First-principles data

[HISS] Y2LuScO6 (space group P21/c), (010) surface, 10.9 Å film: computed band gap = 5.4 eV
[DFT-PBEsol] CuAl4 (space group R-3m, no. 166), (10-11) surface, 9.7 Å film: density of states within about 0.2 eV of the Fermi level = 0.370 states/eV per atom
[DFT-r2SCAN] zinc metasilicate ilmenite, Mg(Si) center, 1 in 14: net spin moment of the cell = 2 μB, largest spin moment on one atom = 0.138 μB
[DFT-HSE06] InRhO3 (space group Pnma), (001) surface, 7.9 Å film: mean distance to the nearest neighbour = 2.012 Å, distance between the film's outermost nuclei = 6.883 Å, shortest distance between two atoms = 1.913 Å
[DFT (LDA)] TlIn5S6 (space group P2_1/m, no. 11), Zn(In) center (site 4 of 5), 1 in 20: computed widest gap near the Fermi level = 0.774 eV, computed gap between filled and empty levels = 0.000 eV
[DFT-HSE06] Zr4S7Se, Cl(S) center (site 3 of 3) in a sheet, 1 in 21 (remark: doubtful: the k-mesh, or the interpolation on it, may be too coarse): work function = 5.2 eV
[HISS] HfZr2AlN (space group Cmcm, no. 63): density of states within about 0.4 eV of the Fermi level = 0.376 states/eV per atom, highest zone-centre vibration of the computed cell = 548.5 cm⁻¹
[optB88-vdW] ScRuIn, thin film exposing the (10-10) face, about 11 Å thick (on the ordered crystal's own axes): work function = 4.5 eV